Relaxed structures from a DFT study of a regular Si-O bond near the interface of amorphous HfO2 on amorphous SiO2 (model 2)

They can include metastable forms and reference structures, such as a clean host or a free molecule. Learned potentials proposed many of the starting structures, and made any amorphous part.

A reaction's end (H2Hf40O150Si35), relaxed in HSE06:
227
Lattice="11 0 0 0 11 0 0 0 24.807" pbc="T T T"
O 3.131 1.647 0
Hf 7.73 1.756 0.303
O 4.945 9.327 0.377
O 2.425 9.851 0.383
O 7.247 8.022 0.481
Hf 1.422 0.701 0.662
O 0.752 7.629 0.707
O 8.729 3.314 1.026
Hf 6.637 4.49 1.085
O 5.326 6.15 1.149
Hf 8.615 9.268 1.274
O 4.534 3.828 1.428
Hf 10.542 4.18 1.471
Hf 4.521 1.849 1.604
O 0.302 2.194 1.618
Hf 3.369 5.532 1.62
O 8.219 0.215 1.711
Hf 5.401 8.025 1.81
O 3.377 7.738 1.945
O 6.522 2.276 1.968
O 1.558 4.487 2.147
Hf 1.562 8.678 2.139
O 0.672 10.637 2.212
O 9.877 8.513 2.488
O 2.748 1.231 2.569
O 7.385 5.24 2.667
O 6.809 9.221 2.819
O 5.107 0.327 2.898
O 10.256 5.481 2.981
Hf 7.06 0.359 3.358
Hf 0.662 1.384 3.514
O 1.144 7.25 3.573
O 3.248 5.658 3.663
O 5.408 7.195 3.907
Hf 1.251 5.168 4.009
Hf 10.103 7.299 4.016
O 2.291 9.634 4.134
Hf 3.604 0.195 4.304
O 10.999 3.19 4.338
Hf 7.164 5.525 4.548
O 10.182 0.766 4.739
O 7.534 1.78 4.681
O 8.225 7.294 4.77
O 7.875 10.135 4.894
O 1.974 1.339 5.025
O 5.484 4.433 4.988
Hf 6.457 8.593 5.003
O 4.444 1.894 5.075
O 10.71 8.891 5.24
O 4.977 10.002 5.232
O 8.084 4.061 5.408
Hf 4.238 6.008 5.409
O 10.968 5.979 5.481
Hf 9.427 2.596 5.636
O 2.41 4.537 5.642
Hf 1.648 8.958 5.931
Hf 6.167 2.69 5.958
O 6.258 6.66 6.131
Hf 9.466 10.37 6.094
Hf 2.902 2.739 6.22
O 3.032 7.487 6.194
O 2.8 10.415 6.802
O 6.037 0.927 7.031
O 6.316 8.905 7.034
O 8.914 1.088 7.068
O 4.531 3.183 7.247
O 10 3.808 7.204
Hf 0.062 5.559 7.383
O 0.307 10.125 7.435
O 8.9 8.936 7.485
Hf 4.861 10.269 7.497
O 4.372 5.721 7.655
O 0.97 7.549 7.723
O 1.825 2.199 7.783
O 7.141 3.283 7.754
Hf 7.459 7.362 7.77
O 9.369 6.457 8.013
O 1.823 5.046 8.255
Hf 2.953 6.877 8.332
Hf 1.686 0.218 8.605
Hf 7.28 1.253 8.7
Hf 10.452 8.591 8.71
O 3.921 8.664 8.738
Hf 5.328 4.183 8.817
O 6.995 5.562 8.799
Hf 8.708 4.306 8.921
O 3.607 0.536 8.991
O 6.116 10.558 9.065
Hf 1.49 3.424 9.511
O 10.701 4.601 9.488
O 5.838 2.343 9.649
O 8.81 2.435 9.638
O 7.301 8.074 9.577
O 0.51 1.558 9.744
O 3.517 3.5 9.988
O 1.691 9.607 9.997
O 10.223 10.048 10.132
O 7.994 0.189 10.424
O 2.943 6.806 10.387
O 10.716 7.434 10.366
O 5.222 5.329 10.539
Hf 4.344 1.429 10.74
Hf 9.82 1.011 10.837
O 8.644 5.427 10.779
Hf 3.514 8.79 10.777
Hf 6.595 9.635 10.793
Hf 6.838 6.517 10.989
O 1.488 4.54 11.244
O 5.323 8.018 11.193
O 4.616 10.437 11.182
Hf 10.62 5.448 11.395
Hf 3.483 5.069 11.63
Hf 0.282 8.983 11.646
O 2.616 1.698 11.755
O 9.958 3.409 11.936
O 7.803 8.216 11.998
O 0.3 0.482 12.236
O 5.741 1.681 12.162
O 2.143 9.056 12.604
O 8.488 1.445 12.691
O 0.396 7.053 12.656
O 6.771 10.452 12.791
Si 1.585 1.235 12.906
O 4.716 4.137 12.934
O 6.509 6.03 12.876
Si 6.89 1.087 13.032
O 9.898 9.322 12.979
Si 8.897 3.021 13.072
O 7.433 3.646 13.071
O 2.762 6.046 13.241
Si 8.568 8.524 13.389
Si 6.149 4.605 13.492
H 6.516 9.942 13.575
O 0.322 4.954 13.728
O 1.153 2.477 13.85
Si 1.299 6.291 13.796
O 2.338 0.24 13.951
Si 2.249 9.658 14.14
O 8.815 7.135 14.203
H 7.877 9.296 14.427
O 9.657 3.096 14.5
O 6.725 1.224 14.625
Si 0.214 3.552 14.562
O 3.566 8.982 14.75
O 6.256 4.587 15.109
O 1.023 9.341 15.175
O 1.308 6.84 15.324
O 5.805 9.917 15.557
Si 5.94 0.503 15.825
Si 8.778 7.031 15.82
O 4.449 1.104 16.002
Si 4.543 8.977 16.013
O 0.679 3.921 16.053
O 8.661 5.44 16.088
Si 0.651 8.082 16.149
O 5.033 7.483 16.317
O 10.086 7.796 16.334
Si 7.255 4.673 16.364
O 7.567 7.716 16.657
O 7.641 3.235 16.948
O 2.549 2.477 17.054
O 6.743 0.788 17.193
Si 6.228 7.096 17.344
O 3.845 9.562 17.335
Si 3.974 1.847 17.368
Si 1.284 3.382 17.436
O 6.433 5.513 17.483
O 1.116 8.308 17.686
Si 6.713 2.28 17.838
O 5.184 2.841 17.788
O 0.09 2.585 18.199
O 1.838 4.512 18.472
O 3.839 0.832 18.611
O 5.873 7.681 18.782
Si 3.64 10.255 18.783
Si 0.906 9.027 19.139
O 7.28 2.194 19.311
O 2.172 9.984 19.335
O 10.616 10.008 19.259
O 9.531 4.287 19.545
Si 10.527 2.998 19.661
O 4.682 9.7 19.868
Si 2.016 4.355 20.089
Si 5.373 8.287 20.18
O 8.198 10.825 20.151
Si 8.117 1.405 20.42
O 9.681 1.841 20.372
O 0.828 8.012 20.389
O 3.468 3.787 20.509
O 9.123 8.411 20.513
Si 9.534 9.955 20.464
O 0.83 3.346 20.567
O 7.842 6.199 20.557
Si 9.038 5.142 20.831
O 1.848 5.757 20.821
O 4.417 7.276 21.005
O 6.639 8.546 21.124
O 10.294 5.997 21.309
Si 7.961 7.649 21.286
Si 0.706 6.745 21.378
O 5.945 4.032 21.56
O 7.368 1.819 21.785
Si 4.364 3.918 21.85
O 10.085 10.373 21.918
O 8.531 4.143 21.994
Si 7.178 3.338 22.345
O 4.195 2.471 22.617
O 3.959 5.291 22.633
Si 4.37 6.883 22.588
O 0.919 7.064 22.933
O 8.281 7.51 22.865
O 3.89 10.738 23.166
O 5.817 6.958 23.276
O 3.513 8.077 23.322
Si 10.002 10.817 23.466
Si 4.238 1.243 23.65
O 0.409 0.498 23.849
O 8.846 0.898 23.778
O 6.873 3.228 23.93
Si 7.251 6.992 24
Si 3.687 9.446 24.2
Si 0.981 6.446 24.442
O 9.656 9.598 24.482
O 7.652 5.592 24.604
O 5.527 1.181 24.667
O 10.899 5.251 24.701
O 2.444 5.829 24.738
